First-principles data

r2SCAN+rVV10 run on rhombohedral Rb2Sn2O3 [R-3m] finished: lowest formation energy of an AB + BA antisite defect pair = 1.27 eV
HSE06 with spin-orbit coupling run on orthorhombic SrAg2SnS4 [I222] finished: difference between the direct and fundamental band gaps (HSE06+SOC) = 0.74 eV, Eg(HSE06) − Eg(HSE06+SOC) = 0.00 eV